First-principles data

| compound | symmetry | system | functional | result |
|---|---|---|---|---|
| Sr-Pt-Ga compound SrPt2Ga2 | No. 129 | wavelength: 633, thickness: 10 | r2SCAN | CIELAB yellow-blue coordinate b* 6; CIE 1976 a,b chroma 6; solar absorptance of a flat surface 32 %; visible light transmittance of a film 10 nm thick 34 %; width of the photon-energy interval showing hyperbolic behaviour 0.00 eV; ΔR between polarizations at 633 nm 16 points |
| Na-Hg-Pb-Bi compound Na2Hg3PbBi4 | No. 123 | wavelength: 633, thickness: 10 | PBEsol | CIELAB yellow-blue coordinate b* -2; CIE 1976 a,b chroma 3; solar absorptance of a flat surface 27 %; visible light transmittance of a film 10 nm thick 17 %; width of the photon-energy interval showing hyperbolic behaviour 0.00 eV; ΔR between polarizations at 633 nm 22 points |
| K2Cu3Se3 | P-62m | wavelength: 633, thickness: 10 | r2SCAN | CIELAB yellow-blue coordinate b* -16; CIE 1976 a,b chroma 16; solar absorptance of a flat surface 64 %; visible light transmittance of a film 10 nm thick 96 %; width of the photon-energy interval showing hyperbolic behaviour 1.08 eV; ΔR between polarizations at 633 nm 11 points |
| Sr2CuZnSi2 (strontium copper zinc silicide) | No. 187 | wavelength: 633, thickness: 10 | r2SCAN | CIELAB yellow-blue coordinate b* 10; CIE 1976 a,b chroma 13; solar absorptance of a flat surface 49 %; visible light transmittance of a film 10 nm thick 37 %; width of the photon-energy interval showing hyperbolic behaviour 0.31 eV; ΔR between polarizations at 633 nm 16 points |
| Ca-Au compound CaAu | No. 221 | wavelength: 633, thickness: 10 | PBEsol | CIELAB yellow-blue coordinate b* -9; CIE 1976 a,b chroma 9; solar absorptance of a flat surface 32 %; visible light transmittance of a film 10 nm thick 46 %; width of the photon-energy interval showing hyperbolic behaviour 0.00 eV; ΔR between polarizations at 633 nm 0 points |
| PdPb | Pm-3m | wavelength: 633, thickness: 10 | PBEsol | CIELAB yellow-blue coordinate b* 17; CIE 1976 a,b chroma 18; solar absorptance of a flat surface 30 %; visible light transmittance of a film 10 nm thick 36 %; width of the photon-energy interval showing hyperbolic behaviour 0.00 eV; ΔR between polarizations at 633 nm 0 points |
| Li2Y2S3 (lithium yttrium sulfide) | No. 166 | wavelength: 633, thickness: 10 | PBEsol | CIELAB yellow-blue coordinate b* 23; CIE 1976 a,b chroma 36; solar absorptance of a flat surface 49 %; VLT of a 10 nm film 33 %; width of the photon-energy interval showing hyperbolic behaviour 1.19 eV |
| Lu2YS4 (lutetium yttrium sulfide) | No. 12 | wavelength: 633, thickness: 10 | PBEsol | CIELAB yellow-blue coordinate b* -15; CIE 1976 a,b chroma 15; solar absorptance of a flat surface 67 %; visible light transmittance of a film 10 nm thick 86 %; width of the photon-energy interval showing hyperbolic behaviour 0.04 eV; ΔR between polarizations at 633 nm 6 points |
| NaB2P2 | No. 25 | wavelength: 633, thickness: 10 | PBEsol | CIELAB yellow-blue coordinate b* -8; CIE 1976 a,b chroma 23; solar absorptance of a flat surface 54 %; visible light transmittance of a film 10 nm thick 87 %; width of the photon-energy interval showing hyperbolic behaviour 0.93 eV; ΔR between polarizations at 633 nm 56 points |
| BaPtP (barium platinum phosphide) | No. 198 | wavelength: 532, thickness: 10 | PBEsol | CIELAB yellow-blue coordinate b* -1; CIE 1976 a,b chroma 1; solar absorptance of a flat surface 56 %; visible light transmittance of a film 10 nm thick 29 %; width of the photon-energy interval showing hyperbolic behaviour 0.00 eV; ΔR between polarizations at 532 nm 0 points |
| Ni2SiP3 | P21 | wavelength: 633, thickness: 10 | PBEsol | CIELAB yellow-blue coordinate b* -2; CIE 1976 a,b chroma 3; solar absorptance of a flat surface 43 %; visible light transmittance of a film 10 nm thick 12 %; width of the photon-energy interval showing hyperbolic behaviour 0.00 eV; ΔR between polarizations at 633 nm 3 points |
| vanadium pentasulfide (V2S5) | No. 12 | wavelength: 633, thickness: 200 | PBEsol | CIELAB yellow-blue coordinate b* 4; CIE 1976 a,b chroma 4; solar absorptance of a flat surface 53 %; visible light transmittance of a film 200 nm thick 0.0 %; width of the photon-energy interval showing hyperbolic behaviour 0.58 eV; ΔR between polarizations at 633 nm 8 points |
| TiNbMo4 | P4/mmm | wavelength: 633, thickness: 10 | PBEsol | CIELAB yellow-blue coordinate b* 1; CIE 1976 a,b chroma 2; solar absorptance of a flat surface 33 %; visible light transmittance of a film 10 nm thick 13 %; width of the photon-energy interval showing hyperbolic behaviour 0.00 eV; ΔR between polarizations at 633 nm 2 points |
| titanium(III) oxide (Ti2O3) | No. 115 | wavelength: 633, thickness: 10 | PBEsol | CIELAB yellow-blue coordinate b* 29; CIE 1976 a,b chroma 30; solar absorptance of a flat surface 53 %; visible light transmittance of a film 10 nm thick 49 %; width of the photon-energy interval showing hyperbolic behaviour 0.28 eV; ΔR between polarizations at 633 nm 11 points |
| Nb2In7C | R-3m | wavelength: 1240, thickness: 10 | r2SCAN | CIELAB yellow-blue coordinate b* 0.00; CIE 1976 a,b chroma 0.00; solar absorptance of a flat surface 20 %; visible light transmittance of a film 10 nm thick 12 %; width of the photon-energy interval showing hyperbolic behaviour 0.00 eV; ΔR between polarizations at 1240 nm 4 points |
| CaNi2Si2 (calcium nickel silicide) | No. 139 | wavelength: 633, thickness: 10 | PBEsol | CIELAB yellow-blue coordinate b* 7; CIE 1976 a,b chroma 8; solar absorptance of a flat surface 38 %; visible light transmittance of a film 10 nm thick 43 %; width of the photon-energy interval showing hyperbolic behaviour 0.00 eV; ΔR between polarizations at 633 nm 4 points |